| formula | system | theory | remark | binding energy E_b of the carbon 1s level with respect to the vacuum level of the surface without adsorbates (calibrated to one measured line) [eV] |
|---|---|---|---|---|
| pristine monoclinic HfO₂(001) | C atom (bonded to 2 C and F) of intact adsorbed hexafluorobutadiene, coverage 0.95 per nm² | r2SCAN ΔSCF on r2SCAN+rVV10 geometries | its lab check passed, but had no case like this; the surface is metastable, as it has a lower form; at best metastable, as a reacted form is lower; a bond of the surface opens | 292.83 |